Calculated properties

Li2RaBi2 (space group P4/nmm) by r2SCAN+rVV10 => volume 29.0 A^3/atom
Al1 Pd2 Y1 (space group Fm-3m, no. 225) by r²SCAN => volume 17.9 A^3/atom